compound  system  theory  remark  uncorrected OH incorporation energy at the interface, relative to the stoichiometric interface and to O2 and H2 at 0 K [eV per OH added]
(001)-oriented polar orthorhombic Hf0.5Zr0.5O2 (space group Pca2_1) between short-circuited tantalum-terminated TaN(111) electrodes  8 cation planes thick, ordered alloy, rock-salt TaN strained to fit the film, abrupt single-domain model, polarization counted from cubic fluorite, with 1/2 O added and 1/2 H added for each outermost cation at its top interface, polarized away from the top interface  LDA on r²SCAN+rVV10 geometries  not checked against measurements; an electrode reconstructed; an electrode reconstructed in the reference capacitor; includes any change in the interface's reconstruction  -5.89